Calculated properties

1. cubic niobium [Im-3m, No. 229], substitutional As dopant, with 12.5% arsenic: LDA+SOC D(E) averaged from about 0.4 eV below to about 0.4 eV above E_F 0.717 states/eV per atom
2. tetragonal Au4 Pt1 Y5 [P4/mmm, No. 123], (101) facet, film thickness 10.4 Å: MS-PBEl D(E) averaged from about 0.2 eV below to about 0.2 eV above E_F 0.686 states/eV per atom
3. Ag2GeS2Te [Cmc21]: CAM-B3LYP calculated E_g 4.17 eV
4. monoclinic Sn1 Te4 Y2 [C2/m, No. 12]: PET-MAD-S 1.6 (machine-learned potential) ΔE_f -1.26 eV atom⁻¹
5. sodalite-type tetracalcium trialuminate, As dopant on an O site (3-fold site), 1 out of 26: optB86b-vdW total spin magnetic moment of the cell 1 Bohr magnetons, largest single-site spin moment (m_max) 0.353 Bohr magnetons
6. rhombohedral Cd1 Mg1 Te4 Zn2 [R3m, No. 160]: r2SCAN+D3(BJ)-ATM effective mass of electrons 0.12 m_e
7. monoclinic S4 Sn1 Ti1 [C2/m, No. 12]: LDA D(E) averaged from about 0.4 eV below to about 0.4 eV above E_F 0.259 states/eV per atom
8. NiAs-type scandium monotelluride [P6_3/mmc, No. 194], (11-20) facet, film thickness 18.2 Å: HSE D(E) averaged from about 0.2 eV below to about 0.2 eV above E_F 0.501 states/eV per atom
9. orthorhombic Cr1 Ga1 Mn1 [Fmm2, No. 42]: GGA-PBEsol atomic volume 11.7 A^3/atom
10. monoclinic ordered AlAs0.5Sb0.5 [Cm, No. 8], Se dopant on a Sb site (site 1 of 3), 1 out of 8: PET-MAD-S 1.6 (machine-learned potential) substitution energy E_sub -1.40 eV
11. cubic Co1 Mn1 Rh1 Si1 [F-43m, No. 216]: GGA-PBEsol D(E) averaged from about 0.2 eV below to about 0.2 eV above E_F 0.272 states/eV per atom, avg. Fermi velocity v_F 5.886 10⁵ m/s, spin polarization near E_F 84.26 %, G_VRH 91.05 GPa, isotropic Young's modulus in the Voigt–Reuss–Hill (VRH) scheme 242.1 GPa, C11 319.6 GPa
12. BaLaRu2Ge2 [P4mm], Ag substituting for Ru, 1 in 8: MACE-MPA-0 (machine-learned potential) substitution energy E_sub 0.87 eV
13. monoclinic Br2 S2 Zr1 [C2/m, No. 12], isolated sheet, 1 layer thick: rVV10 conduction band minimum below the vacuum level 4.70 eV
14. orthorhombic Cu1 K2 Nb1 S4 [Fddd, No. 70], (100) facet, film thickness 6.9 Å: optB88-vdW workfunction 4.10 eV
15. La3Bi2S [P-3m1]: LDA (remark: doubtful: it includes the strain energy of another functional's geometry) ΔE_f -1.42 eV atom⁻¹
16. monoclinic strontium pyroniobate [C2/m, No. 12], (110) facet, film thickness 16.9 Å: GGA-PBEsol calculated minimum vertical band gap 3.843 eV; vs measured: bulk Sr2Nb2O7 ((110) layered perovskite, Cmc21): band gap = 4.1 eV
17. monoclinic ordered In0.5Al0.5Se [C2/c, No. 15], (001) facet, film thickness 12.3 Å: HSE calculated minimum vertical band gap 1.839 eV
18. delta-Pd2Al3, (11-20) facet, film thickness 8.4 Å: LDA (remark: doubtful: it includes the strain energy of another functional's geometry) surface energy γ 1.60 J/m2
19. tetragonal Al4 Ga2 Pd1 Y1 [P4/mmm, No. 123]: r²SCAN a-axis length 4.171 Å, cell length c 8.310 Å, volumetric mass density 5.086 g/cm3, mean NN distance 2.578 Å, average distance between Pd and its 8 nearest neighbours 2.529 Å
20. monoclinic potassium tantalate [C2/m, No. 12], neutral Li interstitial defect, relative to the pure elements, supercell of 30 atoms: r2SCAN+rVV10 E_form 0.45 eV
21. monoclinic Br5 Cs2 I1 Pb2 [Cm, No. 8]: r²SCAN effective mass of electrons 0.63 m_e
22. monoclinic Mo4 Nb3 W4 [C2/m, No. 12]: GGA-PBEsol D(E) averaged from about 0.4 eV below to about 0.4 eV above E_F 0.483 states/eV per atom
23. monoclinic Al4 Ga2 N3 P3 [Cm, No. 8], Fe dopant on a Ga site (4-fold site), 1 out of 4: r2SCAN+rVV10 substitution energy E_sub 1.33 eV
24. monoclinic In3 La2 Rh2 [C2/m, No. 12]: r2SCAN+SOC (remark: doubtful: it includes the strain energy of another functional's geometry) ΔE_f -0.74 eV atom⁻¹